Computed values

SrBa2As2 in P-3m1 / GGA-PBEsol / shear modulus (Hill average): 13.58 GPa / Young's modulus (Hill average): 35.96 GPa / elastic constant C11: 54.95 GPa / elastic constant C12: 30.92 GPa / elastic constant C13: 22.48 GPa
BeHgCuS3 in Imm2 / MACE-MPA-0 (machine-learned potential) / shear modulus (Hill average): 24.33 GPa / Young's modulus (Hill average): 64.99 GPa / Poisson's ratio (Hill average): 0.336 / longitudinal speed of sound in a polycrystal: 4.304 km/s / transverse speed of sound in a polycrystal: 2.140 km/s / elastic Debye temperature: 266.8 K
Al5NiCo2 in R-3m / MEAM (force field) / shear modulus (Hill average): 40.72 GPa / Young's modulus (Hill average): 109.2 GPa / elastic constant C11: 174.2 GPa / elastic constant C12: 82.68 GPa / elastic constant C13: 92.11 GPa / elastic constant C33: 148.1 GPa
rock salt RaO / PET-MAD-S 1.6 (machine-learned potential) / shear modulus (Hill average): 22.28 GPa / Young's modulus (Hill average): 59.19 GPa / elastic constant C11: 90.87 GPa / elastic constant C12: 40.80 GPa / elastic constant C44: 20.61 GPa / Poisson's ratio (Hill average): 0.328
Hg2NCl in P63/mmc / PET-MAD-S 1.6 (machine-learned potential) / shear modulus (Hill average): 10.20 GPa / Young's modulus (Hill average): 28.87 GPa / elastic constant C11: 71.77 GPa / elastic constant C12: 50.70 GPa / elastic constant C13: 44.24 GPa / elastic constant C33: 90.82 GPa
α-Bi2SeO5 in Aem2 / rVV10 / shear modulus (Hill average): 25.81 GPa / Young's modulus (Hill average): 66.54 GPa / Poisson's ratio (Hill average): 0.289
Bi2Cu4CoNi5 in Cm / MACE-MPA-0 (machine-learned potential) / shear modulus (Hill average): 26.25 GPa / Young's modulus (Hill average): 72.61 GPa / Poisson's ratio (Hill average): 0.383 / longitudinal speed of sound in a polycrystal: 3.692 km/s / transverse speed of sound in a polycrystal: 1.608 km/s / elastic Debye temperature: 224.5 K
Cu2PtSc2 in I4/mmm / MACE-MPA-0 (machine-learned potential) / shear modulus (Hill average): 40.03 GPa / Young's modulus (Hill average): 107.4 GPa / elastic constant C11: 149.6 GPa / elastic constant C12: 99.75 GPa / elastic constant C13: 93.66 GPa / elastic constant C33: 141.7 GPa
AgPd3Sc2 in P4mm / SevenNet-0 (machine-learned potential) / shear modulus (Hill average): 21.79 GPa / Young's modulus (Hill average): 61.63 GPa / elastic constant C11: 134.7 GPa / elastic constant C12: 124.9 GPa / elastic constant C13: 98.00 GPa / elastic constant C33: 164.1 GPa
Ni3ZrSi2 in C2/m / PET-OMat-S (machine-learned potential) / shear modulus (Hill average): 76.92 GPa / Young's modulus (Hill average): 200.8 GPa / Poisson's ratio (Hill average): 0.305 / longitudinal speed of sound in a polycrystal: 6.363 km/s / transverse speed of sound in a polycrystal: 3.370 km/s / elastic Debye temperature: 474.3 K
NiPtFe3Ti in Amm2 / MACE-MPA-0 (machine-learned potential) / shear modulus (Hill average): 60.56 GPa / Young's modulus (Hill average): 162.7 GPa / Poisson's ratio (Hill average): 0.343 / longitudinal speed of sound in a polycrystal: 5.039 km/s / transverse speed of sound in a polycrystal: 2.461 km/s / elastic Debye temperature: 350.1 K
YSc4N5 in I4/m / MACE-MPA-0 (machine-learned potential) / shear modulus (Hill average): 147.1 GPa / Young's modulus (Hill average): 345.7 GPa / elastic constant C11: 365.9 GPa / elastic constant C12: 79.12 GPa / elastic constant C13: 88.33 GPa / elastic constant C33: 352.9 GPa
MgNi2Si2 in Cmcm / MACE-MPA-0 (machine-learned potential) / shear modulus (Hill average): 28.26 GPa / Young's modulus (Hill average): 78.40 GPa / Poisson's ratio (Hill average): 0.387 / longitudinal speed of sound in a polycrystal: 5.782 km/s / transverse speed of sound in a polycrystal: 2.481 km/s / elastic Debye temperature: 343.8 K
Zn3Se2Te in I-4m2 / PET-MAD-S 1.6 (machine-learned potential) / shear modulus (Hill average): 28.22 GPa / Young's modulus (Hill average): 72.32 GPa / elastic constant C11: 99.06 GPa / elastic constant C12: 23.35 GPa / elastic constant C13: 43.17 GPa / elastic constant C33: 78.76 GPa
Zn4CdSeTe4 in Imm2 / SevenNet-l3i5 (machine-learned potential) / shear modulus (Hill average): 18.14 GPa / Young's modulus (Hill average): 47.92 GPa / Poisson's ratio (Hill average): 0.321 / longitudinal speed of sound in a polycrystal: 3.567 km/s / transverse speed of sound in a polycrystal: 1.831 km/s / elastic Debye temperature: 197.4 K
Cu2Fe3Co3 in Cmmm / PET-OMat-S (machine-learned potential) / shear modulus (Hill average): 66.22 GPa / Young's modulus (Hill average): 175.4 GPa / Poisson's ratio (Hill average): 0.324 / longitudinal speed of sound in a polycrystal: 5.450 km/s / transverse speed of sound in a polycrystal: 2.779 km/s / elastic Debye temperature: 411.8 K
AuAgCu8 in P2/m / EAM (force field) / shear modulus (Hill average): 23.19 GPa / Young's modulus (Hill average): 65.44 GPa / Poisson's ratio (Hill average): 0.411 / longitudinal speed of sound in a polycrystal: 3.875 km/s / transverse speed of sound in a polycrystal: 1.506 km/s / elastic Debye temperature: 215.1 K
Sr4Sb2O in I4mm / SevenNet-l3i5 (machine-learned potential) / shear modulus (Hill average): 18.00 GPa / Young's modulus (Hill average): 46.49 GPa / elastic constant C11: 65.51 GPa / elastic constant C12: 26.81 GPa / elastic constant C13: 23.86 GPa / elastic constant C33: 56.11 GPa
InBiS2 in P2/c / PET-MAD-S 1.6 (machine-learned potential) / shear modulus (Hill average): 26.11 GPa / Young's modulus (Hill average): 68.38 GPa / Poisson's ratio (Hill average): 0.310 / longitudinal speed of sound in a polycrystal: 3.860 km/s / transverse speed of sound in a polycrystal: 2.027 km/s / elastic Debye temperature: 229.8 K
AlNaSe2 in P-3m1 / SevenNet-0+D3(BJ) (machine-learned potential) / shear modulus (Hill average): 27.84 GPa / Young's modulus (Hill average): 71.47 GPa / elastic constant C11: 105.7 GPa / elastic constant C12: 42.22 GPa / elastic constant C13: 26.75 GPa / elastic constant C33: 95.46 GPa
Au6PtAg in I4/mmm / MACE-MPA-0 (machine-learned potential) / shear modulus (Hill average): 26.54 GPa / Young's modulus (Hill average): 74.83 GPa / elastic constant C11: 161.9 GPa / elastic constant C12: 121.3 GPa / elastic constant C13: 130.3 GPa / elastic constant C33: 159.8 GPa
FeCo3Mn4 in P4/mmm / PET-OMat-S (machine-learned potential) / shear modulus (Hill average): 96.11 GPa / Young's modulus (Hill average): 242.4 GPa / elastic constant C11: 262.6 GPa / elastic constant C12: 124.2 GPa / elastic constant C13: 122.3 GPa / elastic constant C33: 258.9 GPa
La2Pd6In in P-3m1 / HSE / shear modulus (Hill average): 32.22 GPa / Young's modulus (Hill average): 87.16 GPa / elastic constant C11: 168.8 GPa / elastic constant C12: 72.24 GPa / elastic constant C13: 73.86 GPa / elastic constant C33: 120.5 GPa
pyrite-type SiO2 / vdW-DF3-opt1 / shear modulus (Hill average): 226.1 GPa / Young's modulus (Hill average): 550.5 GPa / elastic constant C11: 649.0 GPa / elastic constant C12: 162.7 GPa / elastic constant C44: 215.4 GPa; vs observed: SiO2 (amorphous, fused quartz): Young's modulus = 73 GPa; SiO2 (amorphous, silica glass): shear modulus = 31.2 GPa